{"formula": "TiZrSr2O6(100) slab", "sg": "I4/m", "case": "film 11.2 angstroms in thickness", "xc": "DFT (PBEsol)", "EA [eV]": 3.2}
{"formula": "AlGaInAs3(11-20) slab", "sg": "P3m1", "case": "film 8.2 angstroms in thickness", "xc": "PBEsol+D3", "EA [eV]": 4.1}
{"formula": "hafnium germanate(100) slab", "sg": "Cmmm", "case": "film 9.8 angstroms in thickness", "xc": "DFT-LDA", "EA [eV]": 7.5}
{"formula": "BN", "sg": "F-43m", "case": "(110) surface, 9.0 Å film", "xc": "DFT (PBE)", "EA [eV]": 4.3, "experimental value": "BN (cubic, F-43m): electron affinity = -0.3 eV"}